DFT results

Crystal	Space group	Method	Total magnetic moment per atom [μB per atom]
ZrV2O5	Cmc21, no. 36	r2SCAN+U	0.00
MoGeBi	Pnma, no. 62	r2SCAN+rVV10	0.00